First-principles data

crystal & system & functional & remark & impurity segregation energy at the most favourable site with respect to a substitutional lattice site in bulk CuAl$_2$ (negative = exothermic) [eV] \\
\hline
theta-phase CuAl$_2$, (101)[010] symmetric tilt GB, Cu on Al site & one antisite atom per 0.92 nm² & RPBE & not checked against measurements; a lower structure of the clean boundary exists & -0.48 \\